Computed values

According to r2SCAN, Pb on Si(001) has an interface energy of 0.860 J m⁻².
According to r2SCAN, the W/ZnS(110) contact has an interface energy of 1.85 J m⁻².
At the r2SCAN level, the WGe2/Cd2SeTe(001) contact shows an interface energy of 1.37 J m⁻².
At the r2SCAN level, the TaB2/CdS(0001) contact shows an interface energy of 0.180 J m⁻².
At the r2SCAN level, the ZrGe2/CdSe(10-10) contact shows an interface energy of -0.246 J m⁻².
According to r2SCAN, the AuAl2/InGaP2(001) contact has an interface energy of 0.707 J m⁻².
At the r2SCAN level, the Pt2Ge/InAlP2(110) contact shows an interface energy of 0.341 J m⁻².
According to r2SCAN, the Yb/InP(110) contact has an interface energy of -2.86 J m⁻².
At the r2SCAN level, ZrC on Si(001) shows an interface energy of 1.20 J m⁻².
According to r2SCAN, the Dy/AlAs(110) contact has an interface energy of -3.20 J m⁻².
According to r2SCAN, the Os/CdSe(10-10) contact has an interface energy of 2.09 J m⁻².
According to r2SCAN, W on InAs(001) has an interface energy of 1.74 J m⁻².